Formula & Symmetry & System & Theory & Remark & Result \\
\hline
amorphous In-Ga oxide (In:Ga = 1:5) & - & O atom (bonded to 3 Ga at 1.83 to 1.99 Å), defect-free, quenched sample 7 & r2SCAN with semicore states & such values missed their lab check; a learned potential made the glass; the sign means little, as η is near 1 & C_Q(¹⁷O) -4.91 MHz \\
Mo(CO)6 adsorbed on α-cristobalite SiO2(101) with 4.9 Si-CH3 per nm² & - & coverage 0.61 per nm², intact & RPA@PBEsol//r2SCAN+rVV10 & not checked against measurements & E$_{ads}$ (negative for stable adsorption) -0.27 eV \\
A-La$_2$O$_3$ & - & gold interstitial (Au$_{i}$), in the lowest form on its migration path & PBEsol & a rival form or path lies close; not checked against measurements & relaxation volume ΔV$_{rel}$ of the +1 charge state, Fermi energy at the valence band edge 29.9 Å³; trace of the relaxation volume tensor for q = +1, E$_F$ at the CBM 30.2 Å³ \\
pristine Rh(111) & - & surface Rh atom (bonded to 9 Rh, and to Cl of the adsorbate; 0.1 Å above the adsorbate-free surface's top heavy atom; one of 4 alike) beside intact adsorbed MoCl5, coverage 1.01 per nm² & r2SCAN ΔSCF on r2SCAN+rVV10 geometries & its lab check passed, but had no case like this; includes a rearrangement of the slab & E$_B$(Rh 3d5/2) (E$_F$ = 0, calibrated to one experimental line) 306.88 eV; Rh 3d5/2 CLS relative to the substrate component -0.34 eV; initial-state contribution to the Rh 3d5/2 core-level shift relative to the substrate peak -0.42 eV; Rh 3d5/2 XPS shift due to final-state effects, measured from the substrate's own peak 0.08 eV \\
interstitial O near the orthorhombic Hf$_{0.5}$Zr$_{0.5}$O$_2$(100)/amorphous SiO$_2$ interface & - & 4.8 Å into the amorphous SiO2 from interface 1, bonded to 2 Si at charge 0, bonded to 2 Si at charge -2, Fermi level at the VBM of orthorhombic Hf0.5Zr0.5O2, against O2 molecules & HISS & one site in one model; the defect moves or rebonds away from this site; its depth differs with its charge; not checked against measurements & ΔE$_f$, charge state -1 5.95 eV; ΔE$_f$, charge state -2 9.68 eV \\
nitrogen on the oxygen site with added hydrogen near the interface of a-SiO$_2$ on a-InGaZnO$_4$ & - & 1.3 Å into the amorphous InGaZnO4 from interface 1 & HISS & one site in one model; the passivant doesn't stay bonded at the defect; its depth differs with its charge; not checked against measurements & dissociation energy for release of a free H atom, defect charge q = +1 in both initial and final states 5.29 eV \\
α-Al$_2$O$_3$ & R$\bar{3}$c, rhombohedral & chlorine–germanium defect pair (ClO–GeAl), charge -1, spin 1/2, about C1 symmetry, nucleus: O with 4 Al at 1.87 to 1.99 Å, 2.78 Å from the atom with the most spin, mean of 2 alike & HSE06 & - & smallest-magnitude principal value of the ¹⁷O hyperfine tensor -52.4 MHz; oxygen-17 hyperfine interaction tensor eigenvalue with the middle absolute value -52.4 MHz; ¹⁷O principal hyperfine coupling constant (largest in magnitude) -70.6 MHz; core contribution to the ¹⁷O Fermi contact term 3.90 MHz \\
isolated Co adatom at the B-type step (triangular microfacet) on Ag(111) & - & - & transition-state theory on RPBE with r2SCAN+rVV10's prefactor & the same calculation in r2SCAN+rVV10 missed its lab check on barriers & per-path rate constant for interlayer hopping down the step at 25 °C 780000 s⁻¹; per-path rate constant for interlayer hopping down the step at 100 °C 1.6e+07 s⁻¹; per-path rate constant for interlayer hopping down the step at 250 °C 4.9e+08 s⁻¹; per-path rate constant for interlayer hopping down the step at 400 °C 3.3e+09 s⁻¹ \\
amorphous Ga-Zn oxide (Ga:Zn = 1:2) & - & Zn atom (bonded to 4 O; 2.09 Å from the defect) at an O vacancy (charge +2; the missing O was bonded to 2 Ga and 2 Zn; nearest metals Zn at 2.1 Å, Ga at 2.2 Å, Ga at 2.5 Å, Zn at 2.6 Å and Zn at 3.1 Å) & LAK on r2SCAN geometries & such values missed their lab check; a learned potential made the glass; includes a lasting rearrangement of the glass; the sign means little, as η is near 1 & zinc-67 quadrupolar coupling C_Q -17.3 MHz \\
one Ir atom filling a single Mo vacancy 1.5 Å beneath the Si-terminated (110) facet of Mo$_3$Si & - & - & rev-vdW-DF2 & this method missed its lab check on pure metals & Ir-for-Mo substitution energy vs. solid iridium and molybdenum 0.40 eV; segregation energy E$_{seg}$ with respect to the same type of site at a depth of 4.1 Å (negative if this site is favoured) -0.32 eV \\
Si$_{0.5}$Ge$_{0.5}$(100)-(2×1), with one Cl on each dimer atom & - & etch step (*Si)GeCl3 + Cl(g) → *Si• + GeCl4(g) (Cl• breaking the last Ge-Si back bond, from the Ge side; once the site has reacted with 2 Cl2), at a site where one Ge atom starts bonded to Cl at 2.17, Cl at 2.18, Cl at 2.19, Si at 2.53 Å, 1.22 nm² cell & r2SCAN+rVV10 & this method missed its lab check on barriers; a lower path may exist; includes the strain of a crowded layer; one random arrangement of the alloy; semilocal DFT tends to lower or remove radicals' barriers & activation energy E$_a$, referenced to the adsorbed state 0.43 eV; E$_a$,rev (from the adsorbed products) 4.07 eV; overall barrier including desorption (largest rise from any state to a later one) 0.43 eV \\
dissociation of adsorbed AlI$_3$ into adsorbed AlI$_2$ and I on the Cl-covered, Al-terminated Al$_3$Ta(110) surface (8.6 Cl nm⁻²) & - & 1.4 nm² cell & r2SCAN+rVV10//rev-vdW-DF2 & the same calculation in rev-vdW-DF2 missed its lab check on clean surfaces' barriers; the layer has a lower arrangement that the search missed; the surface itself rearranges; counts from the reactant's rearranged layer; may include a further rebuilding of the surface & transition-state energy relative to the gas-phase reactant 0.49 eV \\
a 5-atom Sn cluster on Ru(0001), with a full layer of H in fcc hollows & - & lowest form found, unreacted with the surface & RPBE & the same calculation in r2SCAN+rVV10 missed its lab check; includes the adatoms' reaction with the surface's H & E$_b$ = [n E$_{adatom}$/slab − E$_{cluster}$/slab − (n − 1) E$_{slab}$]/n -0.03 eV; adatom detachment energy (one atom, final state an isolated adatom) -0.20 eV \\
fluorine-on-oxygen substitutional defect in amorphous indium-gallium-zinc oxide (In:Ga:Zn molar ratio of 10:1:1) & - & at an O site originally bonded to Ga at 1.87 Å, In at 2.19 Å, In at 2.31 Å & HISS & a learned potential made the glass; not checked against measurements; one site in one model & Fermi level, counted upwards from the conduction band minimum, at which the ion takes two electrons and parts into a neutral O vacancy and a distant ion (charge +1) 0.98 eV \\
Si–Si oxidation by ClO⁻(aq) in silicon modeled as the SiF$_3$-SiH$_3$ cluster & - & 3 further explicit waters, etchant at 1 mol/L, multistep oxidation & PBE0-D3(BJ)/SMD//B3LYP-D4 & this method missed its lab check; the change with temperature is unreliable; only the oxidant's O transfer was searched, and its Cl transfer may be much faster & per-bond log10 TST rate (rate in s⁻¹) for 1 M etchant at T = 80 °C 4.2 \\
Sc at the coincidence interface of Mo(110) with Al-terminated α-Al2O3(0001) & - & one solute atom per 0.77 nm², matched at 11:4 surface cells, rotated by 7.1°, Al2O3 strained by 2.4% and -3.9% & RPBE & not checked against measurements; an idealized interface, with no sites tried inside the Al2O3; the cell's two interfaces act on each other across the thin layer & segregation energy at the most stable site, relative to a substitutional site in bulk Mo (negative = favorable segregation) -2.56 eV \\